Crystal & Space group & Method & Remark & Result \\
\hline
orthorhombic PuPdKS$_3$ & Cmcm, no. 63 & r2SCAN shifted to the HSE06 gap & - & computed onset above band gap 0.76 eV; onset of direct absorption at 10 per μm 1.55 eV; direct absorption at 589 nm 31 per μm; efficiency of an ideal solar cell 0.5 μm thick by direct absorption 11.2 % \\
rhombohedral Bi$_2$GeS$_4$ & R$\bar{3}$m, no. 166 & r2SCAN shifted to the HSE06 gap+SOC & - & computed onset above band gap 0.14 eV; onset of direct absorption at 10 per μm 1.47 eV; direct absorption at 589 nm 37 per μm; efficiency of an ideal solar cell 0.5 μm thick by direct absorption 22.5 % \\
trigonal Ru$_2$CoSr$_3$O$_9$ & P$\bar{3}$m1, no. 164 & r2SCAN+U shifted to the HSE06 gap & - & computed onset above band gap 0.38 eV; onset of direct absorption at 10 per μm 2.20 eV; direct absorption at 589 nm 6.2 per μm; efficiency of an ideal solar cell 0.5 μm thick by direct absorption 18.8 % \\
monoclinic GaIn$_3$K$_2$Br$_6$ & C2/m, no. 12 & r2SCAN+rVV10 shifted to the HSE06 gap & - & computed onset above band gap 0.03 eV; onset of direct absorption at 10 per μm 3.43 eV; direct absorption at 589 nm 0.00 per μm; efficiency of an ideal solar cell 0.5 μm thick by direct absorption 9.4 % \\
C32H26N2O4 & P-1 & r2SCAN+rVV10 shifted to the HSE06 gap & - & computed onset above band gap 0.01 eV; onset of direct absorption at 10 per μm 1.45 eV; efficiency of an ideal solar cell 0.5 μm thick by direct absorption 30.2 % \\
PdSe2Br6 & P-1 & r2SCAN+rVV10 shifted to the HSE06 gap & - & computed onset above band gap 0.16 eV; onset of direct absorption at 10 per μm 2.62 eV; direct absorption at 589 nm 0.00 per μm; efficiency of an ideal solar cell 0.5 μm thick by direct absorption 13.4 % \\
monoclinic CrAgNaCl$_6$ & C2, no. 5 & r2SCAN+U shifted to the HSE06 gap & - & computed onset above band gap 0.02 eV; onset of direct absorption at 10 per μm 2.11 eV; efficiency of an ideal solar cell 0.5 μm thick by direct absorption 29.6 % \\
monoclinic Pt$_2$CoRb$_2$S$_4$ & C2/m, no. 12 & r2SCAN+rVV10 shifted to the HSE06 gap & - & computed onset above band gap 0.27 eV; onset of direct absorption at 10 per μm 2.37 eV; direct absorption at 589 nm 0.00 per μm; efficiency of an ideal solar cell 0.5 μm thick by direct absorption 14.6 % \\
monoclinic SnNpNa$_2$S$_4$ & P2/m, no. 10 & r2SCAN shifted to the HSE06 gap & - & computed onset above band gap 0.16 eV; onset of direct absorption at 10 per μm 3.15 eV; direct absorption at 589 nm 3.5 per μm; efficiency of an ideal solar cell 0.5 μm thick by direct absorption 27.8 % \\
monoclinic MoMgNa$_2$O$_4$ & P2/m, no. 10 & r2SCAN+U shifted to the HSE06 gap & - & computed onset above band gap 0.24 eV; onset of direct absorption at 10 per μm 3.93 eV; direct absorption at 589 nm 0.038 per μm; efficiency of an ideal solar cell 0.5 μm thick by direct absorption 11.2 % \\
trigonal CdMg$_2$K$_3$H$_9$ & P$\bar{3}$m1, no. 164 & r2SCAN shifted to the HSE06 gap & - & computed onset above band gap 2.40 eV; onset of direct absorption at 10 per μm 5.17 eV; direct absorption at 589 nm 0.00 per μm; efficiency of an ideal solar cell 0.5 μm thick by direct absorption 0.8 % \\
FrScPo2 & P63/mmc & r2SCAN shifted to the HSE06 gap+SOC & - & computed onset above band gap 0.34 eV; onset of direct absorption at 10 per μm 1.36 eV; direct absorption at 589 nm 24 per μm; efficiency of an ideal solar cell 0.5 μm thick by direct absorption 13.8 % \\
monoclinic SnAg$_2$Te$_2$ & Pm, no. 6 & r2SCAN+rVV10 shifted to the HSE06 gap & - & computed onset above band gap 0.15 eV; onset of direct absorption at 10 per μm 1.46 eV; direct absorption at 589 nm 48 per μm; efficiency of an ideal solar cell 0.5 μm thick by direct absorption 18.0 % \\
Na3Tb3ZrS8 & R-3m & r2SCAN shifted to the HSE06 gap & 4f levels left out & computed onset above band gap 0.22 eV; onset of direct absorption at 10 per μm 3.54 eV; direct absorption at 589 nm 0.00 per μm; efficiency of an ideal solar cell 0.5 μm thick by direct absorption 5.0 % \\
orthorhombic Mo$_2$La$_2$O$_7$ & Pnnm, no. 58 & r2SCAN+U shifted to the HSE06 gap & - & computed onset above band gap 1.68 eV; onset of direct absorption at 10 per μm 3.04 eV; direct absorption at 589 nm 0.47 per μm; efficiency of an ideal solar cell 0.5 μm thick by direct absorption 12.8 % \\
rhombohedral Ho$_3$Na$_3$TeS$_8$ & R$\bar{3}$m, no. 166 & r2SCAN shifted to the HSE06 gap & 4f levels left out & computed onset above band gap 0.22 eV; onset of direct absorption at 10 per μm 2.74 eV; direct absorption at 589 nm 0.00 per μm; efficiency of an ideal solar cell 0.5 μm thick by direct absorption 8.6 % \\
tetragonal PbCs$_2$Br$_2$Cl$_4$ & I4/mmm, no. 139 & r2SCAN+rVV10 shifted to the HSE06 gap & - & computed onset above band gap 0.38 eV; onset of direct absorption at 10 per μm 2.88 eV; direct absorption at 589 nm 0.33 per μm; efficiency of an ideal solar cell 0.5 μm thick by direct absorption 15.7 % \\
orthorhombic La$_3$PS$_6$ & Cmc2$_1$, no. 36 & r2SCAN+rVV10 shifted to the HSE06 gap & - & computed onset above band gap 0.11 eV; onset of direct absorption at 10 per μm 3.15 eV; direct absorption at 589 nm 0.00 per μm; efficiency of an ideal solar cell 0.5 μm thick by direct absorption 7.3 % \\
trigonal CuCeLiP$_2$ & P3m1, no. 156 & r2SCAN shifted to the HSE06 gap & - & computed onset above band gap 0.33 eV; onset of direct absorption at 10 per μm 1.65 eV; direct absorption at 589 nm 39 per μm; efficiency of an ideal solar cell 0.5 μm thick by direct absorption 23.4 % \\
orthorhombic InRbCs$_2$P$_2$ & Ibam, no. 72 & r2SCAN+rVV10 shifted to the HSE06 gap & - & computed onset above band gap 0.27 eV; onset of direct absorption at 10 per μm 2.44 eV; direct absorption at 589 nm 4.9 per μm; efficiency of an ideal solar cell 0.5 μm thick by direct absorption 22.3 % \\
orthorhombic ScBeRbTe$_3$ & Cmcm, no. 63 & r2SCAN+rVV10 shifted to the HSE06 gap & - & computed onset above band gap 0.12 eV; onset of direct absorption at 10 per μm 2.35 eV; direct absorption at 589 nm 4.1 per μm; efficiency of an ideal solar cell 0.5 μm thick by direct absorption 26.0 % \\
tetragonal lanthanum copper oxytelluride & P4/nmm, no. 129 & r2SCAN shifted to the HSE06 gap & - & computed onset above band gap 0.19 eV; onset of direct absorption at 10 per μm 3.24 eV; direct absorption at 589 nm 0.00 per μm; efficiency of an ideal solar cell 0.5 μm thick by direct absorption 13.5 % \\
tetragonal SnCs$_2$I$_5$Cl & I4mm, no. 107 & r2SCAN+rVV10 shifted to the HSE06 gap & - & computed onset above band gap 0.41 eV; onset of direct absorption at 10 per μm 2.45 eV; direct absorption at 589 nm 6.2 per μm; efficiency of an ideal solar cell 0.5 μm thick by direct absorption 23.7 % \\
tetragonal magnesium telluride & P4/nmm, no. 129 & r2SCAN+rVV10 shifted to the HSE06 gap & - & computed onset above band gap 0.63 eV; onset of direct absorption at 10 per μm 3.72 eV; direct absorption at 589 nm 0.00 per μm; efficiency of an ideal solar cell 0.5 μm thick by direct absorption 2.7 % \\